According to PET-OMat-S (machine-learned potential), La3PtTe2 [I4/mmm, no. 139] has a shear modulus (Hill average) of 21.81 GPa, a Young's modulus (Hill average) of 57.92 GPa, an elastic constant C11 of 73.98 GPa, an elastic constant C12 of 57.37 GPa, an elastic constant C13 of 30.52 GPa and an elastic constant C33 of 121.1 GPa.
According to PET-MAD-S 1.6 (machine-learned potential), Sc8AsPBi6 [Immm, no. 71] has a shear modulus (Hill average) of 36.74 GPa, a Young's modulus (Hill average) of 92.22 GPa, a highest zone-centre vibration of the computed cell of 264.9 cm⁻¹, an energy of mixing from Sc4AsBi3 and Sc4PBi3 in the Cmmm structure of 0.444 meV/atom, a Poisson's ratio (Hill average) of 0.255 and a longitudinal speed of sound in a polycrystal of 3.972 km/s.